Simulation summary

We ran r²SCAN on S replacing Si at the (101) twin boundary of C54-type TiSi₂ (areal solute density 1.24 atoms/nm², lattice parameters ordered a < b < c) (remark: the solute's site lies off the boundary plane) and found that its shortest S-Ti distance is 2.43 Å, its shortest S-Si distance is 2.68 Å, its Bader charge of the S solute is -1.17 e and its expansion normal to the boundary, relative to the clean one is 0.04 Å. We ran r²SCAN on one S atom captured by the N monovacancy in tetragonal NTi₂ (P4₂/mnm) (S in 6-fold Ti coordination) and found that its shortest S-Ti distance is 2.23 Å and its distance of S from the nearest ideal N site (a vacated one) is 0.00 Å.